Computed values

Formula, Space group, Functional, Result
double perovskite Ba2MgTeO6, -, DFT-r2SCAN, ⟨V_Bader⟩(Ba) 21.1 Å^3; ⟨V_Bader⟩(Mg) 4.8 Å^3; ⟨V_Bader⟩(Te) 8.3 Å^3; ⟨V_Bader⟩(O) 13.2 Å^3
CdGa2Se3S, P1, r2SCAN+rVV10, electron DOS effective mass 0.19 m_e; effective density of states at the conduction band edge at room temperature 2.1e+18 cm⁻³; energy offset of the second conduction band from the first 1.25 eV; mh* 0.98 m_e; mdh* 2.1 m_e; effective density of states in the valence band at room temperature 7.8e+19 cm⁻³
defect pyrochlore PbTcO3, -, DFT-r2SCAN, electric field gradient Vzz at Pb -25.6 ×10²¹ V/m²; ηQ(Pb) 0.00; electric field gradient Vzz at Tc -1.26 ×10²¹ V/m²; ηQ(Tc) 0.00; magnitude of e²qQ/h at the Tc site 3.94 MHz; highest NQR transition frequency for Tc 0.656 MHz
PbFe2(AsO4)2(OH)2, C2/m, r2SCAN+U, net magnetic moment μ 0.0 μB per atom
Ca(ClO4)2·4H2O, P-1, r2SCAN+rVV10, ⟨V_Bader⟩(Ca) 11.6 Å^3; ⟨V_Bader⟩(H) 1.9 Å^3; ⟨V_Bader⟩(Cl) 5.3 Å^3; ⟨V_Bader⟩(O) 16.1 Å^3
Sc2PdZn16, R3m, DFT-r2SCAN, E_f -0.3 eV/atom
Sr2CoN2, C2/m, DFT-r2SCAN, 11 component of the elastic stiffness tensor in Voigt notation 108 GPa; 12 component of the elastic stiffness tensor in Voigt notation 38.1 GPa; 13 component of the elastic stiffness tensor in Voigt notation 15.5 GPa; 22 component of the elastic stiffness tensor in Voigt notation 163 GPa; 23 component of the elastic stiffness tensor in Voigt notation 43.3 GPa; 33 component of the elastic stiffness tensor in Voigt notation 135 GPa
C20H11NO2, C2/c, r2SCAN+rVV10, energy offset between the first and second valence bands 0.03 eV
BaAu4Bi, F-43m, DFT-r2SCAN, Fermi-level DOS including spin-orbit effects 0.44 per eV per atom
HfTi2Ni4As4, Pm, DFT-r2SCAN, 11 component of the elastic stiffness tensor in Voigt notation 228 GPa; 12 component of the elastic stiffness tensor in Voigt notation 104 GPa; 13 component of the elastic stiffness tensor in Voigt notation 96.6 GPa; 22 component of the elastic stiffness tensor in Voigt notation 236 GPa; 23 component of the elastic stiffness tensor in Voigt notation 112 GPa; 33 component of the elastic stiffness tensor in Voigt notation 280 GPa
CaTiS3, P1, DFT-r2SCAN, "Pugh's ratio B/G 1.97; speed of longitudinal sound waves 4.81 km/s; S-wave velocity VS 2.65 km/s; average speed of sound 2.95 km/s; ΘD 307 K; κph,min 0.69 W m-1 K-1"
Fe3Ir, Immm, DFT-r2SCAN, small-sphere absorption in water over the 400–700 nm range 13 μm²/μm³; small-sphere absorption in water over the 700–1350 nm range 4.8 μm²/μm³